DFT results

| compound | space group | method | remark | result |
|---|---|---|---|---|
| LiPbIF2 | P4mm | r²SCAN+rVV10 | - | net magnetic moment μ 0.00 μB/atom |
| MnFeRe2O8 | P-1, no. 2 | r²SCAN+U | - | theoretical density 7.61 g/cc |
| RbMnO(TeO3) | C2/m, no. 12 | r²SCAN+U | - | V/N 17.1 Å³/atom |
| LuBiCl6 | R-3, no. 148 | r²SCAN+rVV10 | - | V/N 27.1 Å³/atom |
| CoMn2F6 | P42/mnm, no. 136 | r²SCAN+U | - | V/N 12.7 Å³/atom |
| SrVF4 | Cmc21, no. 36 | r²SCAN+U | - | site magnetic moment (max.) 2.24 μ_B; saturation magnetization 0.00 T; energy of the lowest non-ferromagnetic order relative to the ferromagnetic state -9 meV per magnetic atom |
| CaPb(BO3)2 | R-3, no. 148 | DFT-r2SCAN | - | V/N 11.7 Å³/atom |
| NdBr2F | P63/mmc | G₀W₀@r²SCAN | 4f levels left out | smallest vertical quasi-particle gap at the G₀W₀ level with an r²SCAN reference 6.36 eV; lowest direct bandgap relative to the fundamental bandgap (one-shot GW from r2SCAN) 0.00 eV |
| MgCoO2 | Pna21 | r²SCAN+U | - | site magnetic moment (max.) 2.48 μ_B; saturation magnetization 0.00 T; energy of the lowest non-ferromagnetic order relative to the ferromagnetic state -26.7 meV per magnetic atom |
| UHg2Zn2 | I4/mmm, no. 139 | DFT-PBE | - | formation energy per atom 0.19 eV/atom |
| Zr5Nb3Cd2Al4 | Pmm2, no. 25 | DFT-r2SCAN | - | V/N 19.1 Å³/atom |
| ScRu2C2 | Pbcm, no. 57 | DFT-r2SCAN | - | net magnetic moment μ 0.00 μB/atom |
| NiPdF4 | P-421m, no. 113 | DFT-r2SCAN | - | theoretical density 5.35 g/cc; signed distance to the hull of all other phases (positive above) 15 meV/atom; atomisation energy per atom 3.86 eV/atom |
| Cs2VF7 | P4/nmm, no. 129 | r²SCAN+U | - | net magnetic moment μ 0.00 μB/atom |
| AlHTe | Cmc21 | DFT-r2SCAN | - | V/N 23.7 Å³/atom |
| AgIrF6 | P42/mcm, no. 132 | DFT-r2SCAN | - | theoretical density 6.17 g/cc; signed distance to the hull of all other phases (positive above) 12 meV/atom; atomisation energy per atom 3.50 eV/atom |